First-principles data

r2SCAN run on potassium Kurrol's salt (KPO3) finished: P–O nearest-neighbor distance = 1.48 Å, K–O nearest-neighbor distance = 2.69 Å
r2SCAN run on Ba4PdPt3 (Pmm2) finished: Pd–Pt nearest-neighbor distance = 2.83 Å, nearest-neighbour Pt–Pt distance = 2.91 Å, Ba–Pt nearest-neighbor distance = 3.28 Å
r2SCAN run on AcBeBrF4 (C2/m) finished: Be–F nearest-neighbor distance = 1.52 Å, Ac–F nearest-neighbor distance = 2.43 Å, Ac–Br nearest-neighbor distance = 3.11 Å
r2SCAN run on LaPt2Al3 (P6/mmm) finished: Pt–Al nearest-neighbor distance = 2.64 Å, La–Pt nearest-neighbor distance = 3.20 Å
r2SCAN run on ScFe2BP (I4mm) finished: B–P nearest-neighbor distance = 1.97 Å, Fe–B nearest-neighbor distance = 2.20 Å, Sc–B nearest-neighbor distance = 2.69 Å
r2SCAN run on TiPdZn (P-3m1) finished: Ti–Pd nearest-neighbor distance = 2.57 Å, nearest-neighbour Zn–Zn distance = 2.68 Å
r2SCAN run on WNi5Rh6 (C2/m) finished: Ni–Rh nearest-neighbor distance = 2.59 Å, W–Rh nearest-neighbor distance = 2.60 Å
r2SCAN+U+rVV10 run on PbMnCl4 (I41/amd) finished: Mn–Cl nearest-neighbor distance = 2.35 Å, Pb–Cl nearest-neighbor distance = 2.92 Å
r2SCAN+rVV10 run on FrCuAmS3 (Cmcm) finished: Cu–S nearest-neighbor distance = 2.27 Å, Am–S nearest-neighbor distance = 2.69 Å, Fr–S nearest-neighbor distance = 3.56 Å
r2SCAN run on YSc2Ni3 (P4/mmm) finished: Sc–Ni nearest-neighbor distance = 2.69 Å, Y–Ni nearest-neighbor distance = 2.94 Å
r2SCAN run on PbTiO3 (Imma) finished: Ti–O nearest-neighbor distance = 1.97 Å, Pb–O nearest-neighbor distance = 2.67 Å
r2SCAN+rVV10 run on AgBSe2 (Cm) finished: B–Se nearest-neighbor distance = 1.95 Å, Ag–B nearest-neighbor distance = 2.59 Å
r2SCAN+U run on LiCuFeO4 (Imma) finished: Cu–O nearest-neighbor distance = 1.84 Å, Fe–O nearest-neighbor distance = 1.85 Å, Li–O nearest-neighbor distance = 1.97 Å
r2SCAN run on Mg7Pd (R-3m) finished: Mg–Pd nearest-neighbor distance = 2.76 Å, nearest-neighbour Mg–Mg distance = 2.86 Å
r2SCAN+rVV10 run on La4BiSe3 (Pmmm) finished: La–Se nearest-neighbor distance = 3.01 Å, La–Bi nearest-neighbor distance = 3.12 Å
r2SCAN+U run on DyFe2PaO8 (I-4m2) finished: Fe–O nearest-neighbor distance = 1.71 Å, Pa–O nearest-neighbor distance = 2.17 Å, Dy–O nearest-neighbor distance = 2.32 Å
r2SCAN run on ZrNbSi (P4/nmm) finished: nearest-neighbour Nb–Nb distance = 2.70 Å, Nb–Si nearest-neighbor distance = 2.73 Å, Zr–Si nearest-neighbor distance = 2.81 Å
r2SCAN run on ScHfRhCu (F-43m) finished: Hf–Rh nearest-neighbor distance = 2.80 Å, Sc–Cu nearest-neighbor distance = 2.80 Å, Sc–Rh nearest-neighbor distance = 2.80 Å
r2SCAN run on Ra2AmIrO6 (Fm-3m) finished: Ir–O nearest-neighbor distance = 2.00 Å, Am–O nearest-neighbor distance = 2.25 Å, Ra–O nearest-neighbor distance = 3.01 Å
r2SCAN run on Ag5Sn (C2/m) finished: nearest-neighbour Ag–Ag distance = 2.94 Å, Ag–Sn nearest-neighbor distance = 2.95 Å
r2SCAN+rVV10 run on Cs2GdHoSe4 (P-3m1) finished: Ho–Se nearest-neighbor distance = 2.88 Å, Gd–Se nearest-neighbor distance = 2.90 Å, Cs–Se nearest-neighbor distance = 3.56 Å
r2SCAN+rVV10 run on NaPbCu2Cl6 (P1) finished: Cu–Cl nearest-neighbor distance = 2.31 Å, Na–Cl nearest-neighbor distance = 2.79 Å, Pb–Cl nearest-neighbor distance = 2.89 Å
r2SCAN run on Ca3Pd (Pnma) finished: Ca–Pd nearest-neighbor distance = 2.88 Å
r2SCAN+rVV10 run on Cs2HgSb4S8 (P-1) finished: Sb–S nearest-neighbor distance = 2.38 Å, Hg–S nearest-neighbor distance = 2.46 Å, Cs–S nearest-neighbor distance = 3.43 Å
r2SCAN run on PtSc6S4 (Cmcm) finished: Sc–S nearest-neighbor distance = 2.55 Å, Pt–Sc nearest-neighbor distance = 2.69 Å
r2SCAN run on PbCrTeO6 (C2) finished: Cr–O nearest-neighbor distance = 1.84 Å, Te–O nearest-neighbor distance = 1.92 Å, Pb–O nearest-neighbor distance = 2.50 Å
r2SCAN run on BaCaAuZn (Amm2) finished: Au–Zn nearest-neighbor distance = 2.65 Å, Ca–Zn nearest-neighbor distance = 3.12 Å, Ba–Au nearest-neighbor distance = 3.40 Å
r2SCAN run on Fe2Pt9In (P4/mmm) finished: Fe–Pt nearest-neighbor distance = 2.71 Å, nearest-neighbour Pt–Pt distance = 2.72 Å, Pt–In nearest-neighbor distance = 2.79 Å
r2SCAN run on Mg5ZnIn2 (I4/mmm) finished: nearest-neighbour Mg–Mg distance = 3.04 Å, Mg–Zn nearest-neighbor distance = 3.04 Å, nearest-neighbour In–In distance = 3.14 Å
r2SCAN+U run on RbFePaO4 (Imma) finished: Pa–O nearest-neighbor distance = 2.04 Å, Fe–O nearest-neighbor distance = 2.06 Å, Rb–O nearest-neighbor distance = 2.60 Å
r2SCAN run on ZrTiC (C2/m) finished: Ti–C nearest-neighbor distance = 2.12 Å, Zr–C nearest-neighbor distance = 2.29 Å
r2SCAN+rVV10 run on C10H12I2N2 (P-1) finished: H–N nearest-neighbor distance = 1.03 Å, C–H nearest-neighbor distance = 1.08 Å, nearest-neighbour C–C distance = 1.37 Å, H–I nearest-neighbor distance = 2.49 Å